First-principles data

At the WC+SOC level, ordered MnS₀.₅Se₀.₅ (#12) (uniaxial [001] strain of +1.6%) shows a magnetization M of 0.00 μ_B/atom. At the PET-OMat-S (machine-learned potential) level, AgCuAl₃ (#156) shows a shear modulus (VRH average) of 21.05 GPa, an E_VRH of 58.52 GPa, an elastic constant C11 of 127.7 GPa, an elastic constant C12 of 81.28 GPa, an elastic constant C13 of 58.20 GPa and an elastic constant C33 of 146.7 GPa.